DFT results

Formula	Space group	System	Theory	Remark	Result
Ge5C3	P3m1	pressurized to 8 GPa	LDA	-	density of electronic states g(E) within roughly 0.2 eV on either side of the Fermi level 0.297 states/eV per atom
Pb2HgTe3	Imm2	-	PBEsol	doubtful	density of electronic states g(E) within roughly 0.2 eV on either side of the Fermi level 0.068 states/eV per atom
Au3La	P4/mmm	-	r2SCAN	-	density of electronic states g(E) within roughly 0.2 eV on either side of the Fermi level 0.396 states/eV per atom; mean Fermi velocity ⟨v_F⟩ 7.051 10⁵ m/s; G_VRH 12.27 GPa; isotropic Young's modulus in the Voigt–Reuss–Hill (VRH) scheme 35.12 GPa; elastic stiffness constant C11 109.1 GPa; elastic stiffness constant C12 72.95 GPa
HfVB2	Pmc2_1	-	r2SCAN+rVV10	-	density of electronic states g(E) within roughly 0.2 eV on either side of the Fermi level 0.353 states/eV per atom
GdScFe4	F-43m	pressurized to 12 GPa	PBEsol	not the ground state	density of electronic states g(E) within roughly 0.2 eV on either side of the Fermi level 0.898 states/eV per atom; electron spin polarization in an energy window around E_F -16.45 %; largest atomic spin magnetic moment 6.657 Bohr magnetons
FePtPdNi	Pmmm	-	PW91	-	density of electronic states g(E) within roughly 0.2 eV on either side of the Fermi level 0.854 states/eV per atom; mean Fermi velocity ⟨v_F⟩ 3.013 10⁵ m/s; electron spin polarization in an energy window around E_F -57.67 %; largest atomic spin magnetic moment 3.221 Bohr magnetons
Hf2ZrC2N	P3m1	-	LDA	-	density of electronic states g(E) within roughly 0.2 eV on either side of the Fermi level 0.172 states/eV per atom
Li2Ta2P3Cl3	Amm2	-	WC	-	density of electronic states g(E) within roughly 0.2 eV on either side of the Fermi level 0.384 states/eV per atom
MgAgZn2	Fm-3m	pressurized to 12 GPa	PBE+D3(BJ)	-	density of electronic states g(E) within roughly 0.2 eV on either side of the Fermi level 0.194 states/eV per atom; mean Fermi velocity ⟨v_F⟩ 13.71 10⁵ m/s
Hf2Zr3Ga	P-6m2	-	PBEsol	-	density of electronic states g(E) within roughly 0.2 eV on either side of the Fermi level 0.873 states/eV per atom
CsB2C6	Amm2	-1.6% [010] uniaxial strain	WC	doubtful: the k-mesh, or the interpolation on it, may be too coarse	density of electronic states g(E) within roughly 0.2 eV on either side of the Fermi level 0.214 states/eV per atom
Fe2Pt3Ni3	Cmmm	under uniaxial strain of +3% in the [010] direction, other dimensions fixed	PBE	-	density of electronic states g(E) within roughly 0.2 eV on either side of the Fermi level 0.843 states/eV per atom; electron spin polarization in an energy window around E_F -57.01 %; largest atomic spin magnetic moment 3.150 Bohr magnetons; strain energy 10.38 meV atom⁻¹; uniaxial stress σ (positive in tension) 8.387 GPa
NiAl2	Fm-3m	-	LDA	-	density of electronic states g(E) within roughly 0.2 eV on either side of the Fermi level 0.419 states/eV per atom; mean Fermi velocity ⟨v_F⟩ 9.097 10⁵ m/s
Ag2Cu3InSn2	Pm	+1% isotropic strain within the (100) plane	vdW-DF-cx	-	density of electronic states g(E) within roughly 0.2 eV on either side of the Fermi level 0.335 states/eV per atom
NbMoN2	P3m1	applied [1-100]–[0001] shear of +0.75%	PBEsol	-	density of electronic states g(E) within roughly 0.2 eV on either side of the Fermi level 0.321 states/eV per atom
SnCd2ZnO4	P3m1	-	PBEsol	-	density of electronic states g(E) within roughly 0.2 eV on either side of the Fermi level 0.132 states/eV per atom